DFT results

rhombohedral CdB2GeO6 (R-3), antimony substituting for cadmium (Sb_{Cd}), substitution level 1/4 / DFT-HSE06 (remark: doubtful: the k-mesh, or the interpolation on it, may be too coarse) / computed widest gap near the Fermi level: 4.443 eV
trigonal Hf2Zr2S5Se3 (P3m1) / HSE06+D3(BJ) / computed widest gap near the Fermi level: 1.264 eV / computed gap between filled and empty levels: 1.264 eV
GeAs2, neutral As vacancy (site 4 of 4) in a sheet, 48-atom cell / DFT-r2SCAN / computed widest gap near the Fermi level: 0.521 eV / computed gap between filled and empty levels: 0.521 eV
tetragonal SnGeSi4N8 (I-4), neutral native germanium interstitial (Ge_{i}), 28-atom host supercell / DFT (LDA) / computed widest gap near the Fermi level: 0.354 eV / computed gap between filled and empty levels: 0.354 eV
tetragonal YBiO2F2 (P-4m2), neutral fluorine vacancy (V_{F}), 24-atom host supercell / mBJ (remark: doubtful) / computed widest gap near the Fermi level: 1.418 eV
rhombohedral MnB2TiO6 (R-3), neutral lithium in an interstitial position (Li_{i}), 40-atom host supercell / DFT-HSE06 / computed widest gap near the Fermi level: 2.388 eV / net spin moment of the cell: 21 μB / largest spin moment on one atom: 4.458 μB
BeCu2SnSe4 (I-4) / TASK (remark: doubtful) / computed widest gap near the Fermi level: 0.850 eV
monoclinic CsCu2Cl2I (P21/m) / DFT-HSE06 / computed widest gap near the Fermi level: 3.530 eV / computed gap between filled and empty levels: 3.530 eV
CoP2O7 (C2) / r²SCAN+rVV10 / computed widest gap near the Fermi level: 0.242 eV / computed gap between filled and empty levels: 0.242 eV
Mg2CdSe2Te (Cm), Tl substituting for Cd, 1 in 6 / DFT (LDA) / computed widest gap near the Fermi level: 0.917 eV / computed gap between filled and empty levels: 0.000 eV
monoclinic Ag2In2Se3Te (C2), phosphorus substituting for tellurium (P_{Te}), substitution level 1/4 / DFT-HSE06 / computed widest gap near the Fermi level: 0.705 eV / computed gap between filled and empty levels: 0.000 eV
monoclinic In4Al3P5Sb2 (Cm), arsenic substituting for antimony (As_{Sb}) (next to 3 Al and 1 In), substitution level 1/4 / DFT-HSE06 / computed widest gap near the Fermi level: 1.143 eV / computed gap between filled and empty levels: 1.143 eV